| Compound | Space group | Case | Theory | Remark | Result |
|---|---|---|---|---|---|
| rhombohedral IrPt2Sn4(10-11) surface | R-3m | 10.9 Å film | r2SCAN | - | average DOS within approximately ±0.2 eV of the Fermi level 0.445 states/eV per atom |
| tetragonal NbRh8(110) surface | I4/mmm | 11.4 Å film | PBEsol | - | average DOS within approximately ±0.2 eV of the Fermi level 1.361 states/eV per atom |
| monoclinic Ti3V2C5(010) surface | C2/m | 4.2 Å film | PBEsol | - | average DOS within approximately ±0.2 eV of the Fermi level 0.458 states/eV per atom |
| tetragonal NaLi2CrO4(100) surface | I-42m | 7.5 Å film | WC | - | average DOS within approximately ±0.2 eV of the Fermi level 0.401 states/eV per atom; degree of spin polarisation around EF 100 %; maximum spin magnetic moment on a single atom 1.283 μB |
| MnCu4In | P63mc | (10-10) surface, 4.2 Å film | r2SCAN | - | average DOS within approximately ±0.2 eV of the Fermi level 0.492 states/eV per atom; degree of spin polarisation around EF -16.02 % |
| tetragonal Ti6IrCo | I4/mmm | - | HSE06 | - | average DOS within approximately ±0.2 eV of the Fermi level 0.640 states/eV per atom; degree of spin polarisation around EF 3.63 %; maximum spin magnetic moment on a single atom 1.775 μB |
| Mg2LaSnGe | I4mm | - | PBEsol | - | average DOS within approximately ±0.2 eV of the Fermi level 0.469 states/eV per atom; G_VRH 26.40 GPa; Young's modulus E in the Hill approximation 68.80 GPa; second-order elastic constant C11 93.15 GPa; second-order elastic constant C12 41.83 GPa; second-order elastic constant C13 40.98 GPa |
| rhombohedral Hf6InN(11-20) surface | R-3 | 12.6 Å film | HISS | - | average DOS within approximately ±0.2 eV of the Fermi level 0.585 states/eV per atom |
| orthorhombic EuFeO3(100) surface | Pnma | 10.7 Å film | HSE06 | not the ground state; doubtful: the run may have ended in a false, metastable or unconverged electronic or spin state | average DOS within approximately ±0.2 eV of the Fermi level 0.393 states/eV per atom; degree of spin polarisation around EF 100 % |
| orthorhombic RuFeIr4(110) surface | Pmmm | 6.5 Å film | PBEsol | - | average DOS within approximately ±0.2 eV of the Fermi level 1.183 states/eV per atom; degree of spin polarisation around EF 2.54 %; maximum spin magnetic moment on a single atom 2.582 μB |
| hexagonal Fr3As(0001) surface | P63/mmc | 22.7 Å film | HSE06 | - | average DOS within approximately ±0.2 eV of the Fermi level 0.544 states/eV per atom |
| HfTaSi | P4/nmm | (100) surface, 7.6 Å film | rev-vdW-DF2 | - | average DOS within approximately ±0.2 eV of the Fermi level 1.039 states/eV per atom |
| Ni6SiS2 | I4mm | (100) surface, 5.2 Å film | SG4 | - | average DOS within approximately ±0.2 eV of the Fermi level 0.887 states/eV per atom |
| tetragonal SrMgGaGe2 | I-4m2 | - | r2SCAN | - | average DOS within approximately ±0.2 eV of the Fermi level 0.303 states/eV per atom |
| rhombohedral Ti3VTe8 | R-3m | freestanding sheet, 2 layers | HSE06+D3(BJ) | - | average DOS within approximately ±0.2 eV of the Fermi level 0.180 states/eV per atom |
| CaZn2GaAl | Imm2 | (100) surface, 8.1 Å film | PBEsol | doubtful | average DOS within approximately ±0.2 eV of the Fermi level 0.391 states/eV per atom |
| tetragonal Fe5Co4 | I4/mmm | - | PBEsol | - | average DOS within approximately ±0.2 eV of the Fermi level 0.715 states/eV per atom; degree of spin polarisation around EF -53.96 %; G_VRH 106.2 GPa; Young's modulus E in the Hill approximation 274.2 GPa; second-order elastic constant C11 306.4 GPa; second-order elastic constant C12 173.2 GPa |
| ScZrS | P4/nmm | (100) surface, 5.4 Å film | AM05 | - | average DOS within approximately ±0.2 eV of the Fermi level 0.875 states/eV per atom |
| Co2PdNi6 | C2/m | (001) surface, 7.1 Å film | PBEsol | - | average DOS within approximately ±0.2 eV of the Fermi level 1.581 states/eV per atom; degree of spin polarisation around EF -77.54 %; maximum spin magnetic moment on a single atom 1.837 μB |
| CaMgY2 | - | (110)-oriented film, about 8 Å thick (on the ordered crystal's own axes), with Ba for the outermost Ca | PBEsol | - | average DOS within approximately ±0.2 eV of the Fermi level 1.736 states/eV per atom |
| tetragonal GeP(110) surface | I4mm | 12.5 Å film | HISS | - | average DOS within approximately ±0.2 eV of the Fermi level 0.329 states/eV per atom |
| BaAu2AgGa | I-4m2 | (100) surface, 8.9 Å film | PBEsol | doubtful | average DOS within approximately ±0.2 eV of the Fermi level 0.445 states/eV per atom |
| orthorhombic GeSiC2 | Ama2 | - | PBEsol | - | average DOS within approximately ±0.2 eV of the Fermi level 0.258 states/eV per atom |
| monoclinic CoPtSe4 | P2/m | freestanding sheet, 3 layers | rVV10 | - | average DOS within approximately ±0.2 eV of the Fermi level 0.625 states/eV per atom |
| hexagonal Zr6Al2P | P-62m | - | HSE06 | - | average DOS within approximately ±0.2 eV of the Fermi level 0.617 states/eV per atom |
| tetragonal RhCo2Al3(110) surface | P4/mmm | 6.1 Å film | HSE06 | - | average DOS within approximately ±0.2 eV of the Fermi level 0.197 states/eV per atom; degree of spin polarisation around EF 25.08 % |
| tetragonal LaNiCuSi2(100) surface | I-4m2 | 4.1 Å film | HSE06 | doubtful | average DOS within approximately ±0.2 eV of the Fermi level 0.481 states/eV per atom |
| MgPtIn | - | (110) film, about 11 Å thick, with Pb for the outermost In | TM | - | average DOS within approximately ±0.2 eV of the Fermi level 0.490 states/eV per atom |
| tetragonal Nb2Co(101) surface | I4/mcm | 5.7 Å film | r²SCAN+rVV10 | - | average DOS within approximately ±0.2 eV of the Fermi level 1.181 states/eV per atom |
| monoclinic Ta2Mo3S10 | Cm | freestanding sheet, 1 layer | HSE06+D3(BJ) | - | average DOS within approximately ±0.2 eV of the Fermi level 0.219 states/eV per atom |
| TiRu2Si | - | (110) film, about 15 Å thick, with Sn for the outermost Si | HSE06 | - | average DOS within approximately ±0.2 eV of the Fermi level 0.224 states/eV per atom |
| monoclinic Co2Pt4Ni3 | C2/m | - | PBEsol | - | average DOS within approximately ±0.2 eV of the Fermi level 1.142 states/eV per atom; degree of spin polarisation around EF -54.24 %; G_VRH 88.26 GPa; Young's modulus E in the Hill approximation 236.8 GPa; maximum spin magnetic moment on a single atom 1.952 μB; Poisson's ratio νH in the Hill approximation 0.342 |